DFT results

BeCu2Br2Cl2 [Fmm2, No. 42] / DFT (PBEsol) / polycrystalline longitudinal elastic wave velocity vl: 3.491 km s⁻¹ / S-wave velocity of the polycrystalline material: 1.837 km s⁻¹ / Debye temperature (elastic): 221.3 K
Al8P5Sb3 [Pm, No. 6] / DFT (PBEsol) / polycrystalline longitudinal elastic wave velocity vl: 6.028 km s⁻¹ / S-wave velocity of the polycrystalline material: 3.309 km s⁻¹ / Debye temperature (elastic): 384.3 K